Computed values

According to r2SCAN+rVV10, C10H10BrF6N2P [P21/c] has a nearest-neighbour bond length d(C–H) of 1.08 Å, a nearest-neighbour bond length d(C–N) of 1.34 Å, a nearest-neighbour bond length d(P–F) of 1.62 Å and a nearest-neighbour bond length d(N–Br) of 2.10 Å.
At the r2SCAN level, the Ca-Ir-Au compound Ca8Ir2Au [Cm] shows a nearest-neighbour bond length d(Ca–Ir) of 2.86 Å and a nearest-neighbour bond length d(Ca–Au) of 3.12 Å.